Computed values

A neutral Te vacancy in a sheet of HfSeTe (under +4.8% of biaxial strain in its plane, 36-atom cell, from the pure elements) was studied in PET-MAD-S 1.6 (machine-learned potential), where its formation energy equals 1.7 eV. A neutral vacant Li site in lithium carbide (LiC) (space group Immm) (-1.2% biaxial (001) strain, 32-atom supercell, Li-rich conditions) was studied in PBEsol, where its formation energy equals 4.3 eV. A neutral Si vacancy (next to 5 Si, 2 Ta and 3 W) in TaWSi4 (space group C2/m) (36-atom cell, from the pure elements) was studied in PBE, where its formation energy equals 2.8 eV. Neutral B in an interstitial position in La-Au compound LaAu (space group Cmcm) (-0.5% biaxial (001) strain, 24-atom supercell, La-rich conditions) was studied in r2SCAN, where its formation energy equals 1.2 eV. A neutral Ge vacancy (next to 2 Ge and 2 Si) in Ge7Si5 (space group P1) (36-atom cell, Ge-rich) was studied in LAK (remark: doubtful: it includes the strain energy of another functional's geometry), where its formation energy equals 3.8 eV. Within rev-vdW-DF2, a neutral Ga-on-In antisite defect in indium gallium arsenide (In2GaAs3) (space group I-4m2) (30-atom host supercell, chemical potentials taken from the elemental phases) (remark: doubtful: it includes the strain energy of another functional's geometry) is found to have a formation energy of -0.4 eV. Within PBEsol, a neutral S-on-Se antisite (site 1 of 3) in a sheet of Sb4SSe5 (20-atom cell, from the pure elements) is found to have a formation energy of -0.1 eV. A neutral vacant Al site in C15 CaAl2 (space group Fd-3m) (24-atom cell, Al-rich growth conditions) was studied in PBEsol, where its formation energy equals 1.5 eV. Within r²SCAN+D4, a neutral vacant Na site in NaNCO (space group R3m) (52-atom host supercell, chemical potentials taken from the elemental phases) (remark: doubtful: it includes the strain energy of another functional's geometry) is found to have a formation energy of 5.2 eV. Within MACE-MPA-0 (machine-learned potential), a neutral O vacancy (site 1 of 4) in MgZn2O3 (space group R3) (24-atom cell, from the pure elements) is found to have a formation energy of 4.4 eV. Within rev-vdW-DF2, a neutral Mo vacancy (site 2 of 4) in MoSTe (space group P3m1) (36-atom cell, from the pure elements) is found to have a formation energy of 3.8 eV. A neutral N self-interstitial in ordered Ge1.5Si1.5N4 (space group R3) (28-atom host supercell, chemical potentials taken from the elemental phases) was studied in PBE (remark: doubtful: it includes the strain energy of another functional's geometry), where its formation energy equals 3.8 eV. Within PBE+D3(BJ), a neutral vacant B site in LiB2C4 (space group Cmmm) (28-atom host supercell, chemical potentials taken from the elemental phases) (remark: doubtful: it includes the strain energy of another functional's geometry) is found to have a formation energy of 3.1 eV. Within PET-OMAD-S (machine-learned potential), a neutral vacant Si site (next to 3 Ge, 3 Nb, 2 Si and 2 W) in NbWGeSi3 (space group Amm2) (36-atom host supercell, chemical potentials taken from the elemental phases) is found to have a formation energy of 2.3 eV. A neutral vacant Al site (next to 1 Al and 3 Se) in ordered AlSe0.5S0.5 (space group P-6m2) (32-atom host supercell, chemical potentials taken from the elemental phases) was studied in PET-OMat-S+D3(BJ) (machine-learned potential), where its formation energy equals 2.2 eV. Within rVV10, a neutral Sb self-interstitial in SnGe2Sb2Te6 (space group Cm) (33-atom host supercell, chemical potentials taken from the elemental phases) is found to have a formation energy of 1.9 eV.